{"compound": "Ca₃Ce₂PuN₆", "space_group": "#12", "method": "r2SCAN", "onset of opposite-spin states below the top of the valence band [eV]": 0.84, "CBM offset between the two spin channels [eV]": 0.14}
{"compound": "Rb3YNp2S6", "space_group": "C2/m", "method": "r2SCAN+rVV10", "onset of opposite-spin states below the top of the valence band [eV]": 2.12, "CBM offset between the two spin channels [eV]": 0.34}
{"compound": "Cs₃IrF₇", "space_group": "#127", "method": "r2SCAN", "onset of opposite-spin states below the top of the valence band [eV]": 0.30, "CBM offset between the two spin channels [eV]": 2.83}
{"compound": "BaYCo₄O₇", "space_group": "#9", "method": "r2SCAN+U", "onset of opposite-spin states below the top of the valence band [eV]": 0.12, "CBM offset between the two spin channels [eV]": 1.90}
{"compound": "CdVO₃", "space_group": "#62", "method": "r2SCAN+U", "onset of opposite-spin states below the top of the valence band [eV]": 1.59, "CBM offset between the two spin channels [eV]": 0.53}
{"compound": "LiLaAmSbO₆", "space_group": "#2", "method": "r2SCAN", "onset of opposite-spin states below the top of the valence band [eV]": 1.86, "CBM offset between the two spin channels [eV]": 2.41}
{"compound": "Rb₂ZnNp₃O₁₂", "space_group": "#12", "method": "r2SCAN+U", "onset of opposite-spin states below the top of the valence band [eV]": 0.08, "CBM offset between the two spin channels [eV]": 0.01}
{"compound": "W2NCl8", "space_group": "P-1", "method": "r2SCAN+U+rVV10", "onset of opposite-spin states below the top of the valence band [eV]": 1.01, "CBM offset between the two spin channels [eV]": 0.45}
{"compound": "C₂₂H₁₈CuN₂O₁₈Yb₂", "space_group": "#2", "method": "r2SCAN+rVV10", "onset of opposite-spin states below the top of the valence band [eV]": 0.34, "CBM offset between the two spin channels [eV]": 1.58}
{"compound": "Sr₂FeF₆", "space_group": "#14", "method": "r2SCAN+U", "onset of opposite-spin states below the top of the valence band [eV]": 1.53, "CBM offset between the two spin channels [eV]": 0.26}
{"compound": "Mn₃Si₂Te₆", "space_group": "#163", "method": "r2SCAN+rVV10", "onset of opposite-spin states below the top of the valence band [eV]": 0.59, "CBM offset between the two spin channels [eV]": 0.16}
{"compound": "Mn₃O₂F₄", "space_group": "#5", "method": "r2SCAN+U", "onset of opposite-spin states below the top of the valence band [eV]": 1.92, "CBM offset between the two spin channels [eV]": 2.69}
{"compound": "KNa₂PuBr₆", "space_group": "#146", "method": "r2SCAN+U", "onset of opposite-spin states below the top of the valence band [eV]": 1.07, "CBM offset between the two spin channels [eV]": 1.72}
{"compound": "Rb₂GaPu₃O₁₂", "space_group": "#12", "method": "r2SCAN+U", "onset of opposite-spin states below the top of the valence band [eV]": 0.38, "CBM offset between the two spin channels [eV]": 0.34}
{"compound": "Ni3Mn2Nb(PO4)6", "space_group": "P1", "method": "r2SCAN+U", "onset of opposite-spin states below the top of the valence band [eV]": 0.10, "CBM offset between the two spin channels [eV]": 2.66}
{"compound": "SrVO₃", "space_group": "#11", "method": "r2SCAN+U", "onset of opposite-spin states below the top of the valence band [eV]": 2.31, "CBM offset between the two spin channels [eV]": 0.66}
{"compound": "CuMg₂V₂O₈", "space_group": "#14", "method": "r2SCAN", "onset of opposite-spin states below the top of the valence band [eV]": 0.09, "CBM offset between the two spin channels [eV]": 1.53}
{"compound": "Cs₃WF₇", "space_group": "#127", "method": "r2SCAN+U", "onset of opposite-spin states below the top of the valence band [eV]": 1.54, "CBM offset between the two spin channels [eV]": 0.95}
{"compound": "NiFeO₃", "space_group": "#146", "method": "r2SCAN+U", "onset of opposite-spin states below the top of the valence band [eV]": 0.06, "CBM offset between the two spin channels [eV]": 1.04}
{"compound": "Mo₂O₂(PO₄)(P₂O₇)", "space_group": "#14", "method": "r2SCAN+U", "onset of opposite-spin states below the top of the valence band [eV]": 1.50, "CBM offset between the two spin channels [eV]": 0.03}
{"compound": "ZnSnVF₆", "space_group": "#163", "method": "r2SCAN+U", "onset of opposite-spin states below the top of the valence band [eV]": 2.27, "CBM offset between the two spin channels [eV]": 0.11}
{"compound": "Gd₃LuV₄O₁₆", "space_group": "#21", "method": "r2SCAN", "onset of opposite-spin states below the top of the valence band [eV]": 0.01, "CBM offset between the two spin channels [eV]": 0.03}
{"compound": "MnTiV₂O₆", "space_group": "#1", "method": "r2SCAN+U", "onset of opposite-spin states below the top of the valence band [eV]": 0.68, "CBM offset between the two spin channels [eV]": 0.60}
{"compound": "Fr(O₂)₄", "space_group": "#71", "method": "r2SCAN", "onset of opposite-spin states below the top of the valence band [eV]": 0.50, "CBM offset between the two spin channels [eV]": 0.15}
{"compound": "Cs₂SrV₃F₁₂", "space_group": "#12", "method": "r2SCAN+U", "onset of opposite-spin states below the top of the valence band [eV]": 4.81, "CBM offset between the two spin channels [eV]": 1.80}
{"compound": "MgCoMnF₆", "space_group": "#163", "method": "r2SCAN+U", "onset of opposite-spin states below the top of the valence band [eV]": 1.38, "CBM offset between the two spin channels [eV]": 0.82}
{"compound": "Cs₃Y₃USe₈", "space_group": "#166", "method": "r2SCAN+rVV10", "onset of opposite-spin states below the top of the valence band [eV]": 1.08, "CBM offset between the two spin channels [eV]": 0.77}
{"compound": "alpha-NiMoO₄", "space_group": "#12", "method": "r2SCAN+U", "onset of opposite-spin states below the top of the valence band [eV]": 0.34, "CBM offset between the two spin channels [eV]": 0.04}
{"compound": "NaCmF₄", "space_group": "#143", "method": "r2SCAN", "onset of opposite-spin states below the top of the valence band [eV]": 0.05, "CBM offset between the two spin channels [eV]": 0.09}
{"compound": "Cu2InF6", "space_group": "Pnnm", "method": "r2SCAN+U", "onset of opposite-spin states below the top of the valence band [eV]": 1.98, "CBM offset between the two spin channels [eV]": 0.77}
{"compound": "BiFe₂Si₂O₉", "space_group": "#1", "method": "r2SCAN+U+rVV10", "onset of opposite-spin states below the top of the valence band [eV]": 0.17, "CBM offset between the two spin channels [eV]": 1.28}
{"compound": "Na₂MnCr₂Se₆", "space_group": "#12", "method": "r2SCAN", "onset of opposite-spin states below the top of the valence band [eV]": 0.14, "CBM offset between the two spin channels [eV]": 0.90}